Simulation summary

PBEsol ΔSCF on r²SCAN+rVV10 geometries gives an In atom (in C2H6In; bonded to 2 C, and to 2 O of the surface) of the adsorbed product of the step O-H* + InMe3 → O-InMe2* + CH4 on Ge(100)-(2×1), with one OH and one H on each dimer, and every OH on the same side of the row (coverage 0.78 per nm²) (remark: its lab check passed, but had no case like this; its calibration, in a metal, may not carry over; the product may have lower forms) an In 3d5/2 binding energy (referenced to the vacuum level of the adsorbate-free surface, calibrated to one measured line) of 449.14 eV.